DFT results

PtCu (C2), -3.6% (100) biaxial strain | PBEsol (remark: doubtful: the average over energy may be far from the value at the Fermi level itself, and can even change the other way) | density of states within about 0.2 eV of the Fermi level 0.652 states/eV per atom
TaTiMn4B2 (Amm2), +0.8% uniaxial strain parallel to [100] | SOGGA | density of states within about 0.2 eV of the Fermi level 0.868 states/eV per atom | spin polarisation near the Fermi level -12.97 % | largest spin moment on one atom 0.316 μB
V2NbGa2 (P4/mbm) | r²SCAN | density of states within about 0.2 eV of the Fermi level 0.474 states/eV per atom
fluorite-type AuIn2, +3% (110) biaxial strain | WC | density of states within about 0.2 eV of the Fermi level 0.346 states/eV per atom | mean Fermi velocity 11.53 10⁵ m/s
Hg2BeTe3 (P-3m1) | LAK | density of states within about 0.2 eV of the Fermi level 0.599 states/eV per atom
FeNi4Zn3 (P4/mmm) | r²SCAN | density of states within about 0.2 eV of the Fermi level 0.500 states/eV per atom | spin polarisation near the Fermi level -40.00 % | largest spin moment on one atom 3.019 μB
CaInZnSi2 (I-4m2) | HISS | density of states within about 0.2 eV of the Fermi level 0.258 states/eV per atom
B19 WIr (Pmma), -1.2% uniaxial strain along [001] | r2SCAN+D3(BJ) | density of states within about 0.2 eV of the Fermi level 0.560 states/eV per atom | mean Fermi velocity 5.904 10⁵ m/s | energy relative to the unstrained cell 3.879 meV/atom | uniaxial stress, positive in tension -6.947 GPa
FeCoPI (Pmm2) | r2SCAN+rVV10 | density of states within about 0.2 eV of the Fermi level 0.515 states/eV per atom | mean Fermi velocity 3.200 10⁵ m/s
B3AlNAs3 (P3m1) | v2-sregTM | density of states within about 0.2 eV of the Fermi level 0.135 states/eV per atom
Mg2Sc2Co (I4/mmm) | LDA | density of states within about 0.2 eV of the Fermi level 0.695 states/eV per atom | spin polarisation near the Fermi level -3.33 % | largest spin moment on one atom 0.423 μB
AgCo4Ni3 (P3m1), (0001) plane strained biaxially by -2.25%, remaining dimensions unchanged | BEEF-vdW | density of states within about 0.2 eV of the Fermi level 1.057 states/eV per atom | spin polarisation near the Fermi level -70.59 % | largest spin moment on one atom 1.716 μB | energy relative to the unstrained cell 18.07 meV/atom | mean in-plane stress, positive in tension -11.23 GPa